First-principles data

Task: estimate the PBEsol+DMFT result for CoNi (P4/nmm) (4 + 4 superlattice).
Answer: largest lasting moment of a d shell in the paramagnet 0.809 μB, largest instantaneous moment of a d shell 1.620 μB and mass enhancement of the quasiparticles 2.161

Task: estimate the PBEsol+DMFT result for Ni2N (Pnnm).
Answer: largest lasting moment of a d shell in the paramagnet 0.133 μB, largest instantaneous moment of a d shell 1.106 μB and mass enhancement of the quasiparticles 1.424

Task: estimate the PBEsol+DMFT result for Cs2NiRhS4 (P2/c) (2 + 2 superlattice).
Answer: largest lasting moment of a d shell in the paramagnet 0.670 μB, largest instantaneous moment of a d shell 1.215 μB and mass enhancement of the quasiparticles 1.975

Task: estimate the PBEsol+DMFT result for 3R-niobium diselenide.
Answer: largest lasting moment of a d shell in the paramagnet 0.283 μB, largest instantaneous moment of a d shell 1.713 μB and mass enhancement of the quasiparticles 1.197

Task: estimate the PBEsol+DMFT result for Mn2Rh2Co2AlGa (P-4m2) (2 + 2 superlattice).
Answer: largest lasting moment of a d shell in the paramagnet 3.588 μB and largest instantaneous moment of a d shell 3.749 μB

Q: What does PBEsol+DMFT give for PdPtSi (P63mc)?
A: The largest lasting moment of a d shell in the paramagnet is 0.015 μB, the largest instantaneous moment of a d shell is 0.746 μB and the mass enhancement of the quasiparticles is 1.013.

Q: What does PBEsol+DMFT give for HfTiAg$_2$ (P4mm) (1 + 1 superlattice)?
A: The largest lasting moment of a d shell in the paramagnet is 0.091 μB, the largest instantaneous moment of a d shell is 1.649 μB and the mass enhancement of the quasiparticles is 1.077.

Q: What does PBEsol+DMFT give for PdPbSe (Pca2$_1$)?
A: The largest lasting moment of a d shell in the paramagnet is 0.016 μB, the largest instantaneous moment of a d shell is 0.799 μB and the mass enhancement of the quasiparticles is 1.022.

Q: What does PBEsol+DMFT give for La$_2$PdPtGa$_2$N$_2$ (P$\bar{4}$m2) (1 + 1 superlattice)?
A: The largest lasting moment of a d shell in the paramagnet is 0.016 μB, the largest instantaneous moment of a d shell is 0.750 μB and the mass enhancement of the quasiparticles is 1.004.

Q: What does PBEsol+DMFT give for CaCoAuGe$_2$ (I$\bar{4}$m2)?
A: The largest lasting moment of a d shell in the paramagnet is 0.784 μB, the largest instantaneous moment of a d shell is 1.530 μB and the mass enhancement of the quasiparticles is 2.305.

Q: What does PBEsol+DMFT give for TiCo$_2$As$_2$ (P$\bar{3}$m1)?
A: The largest lasting moment of a d shell in the paramagnet is 0.190 μB, the largest instantaneous moment of a d shell is 1.620 μB and the mass enhancement of the quasiparticles is 1.340.

Q: What does PBEsol+DMFT give for La$_2$Rh$_4$Si$_4$ON (P4/nmm) (2 + 2 superlattice)?
A: The largest lasting moment of a d shell in the paramagnet is 0.060 μB, the largest instantaneous moment of a d shell is 1.164 μB and the mass enhancement of the quasiparticles is 1.028.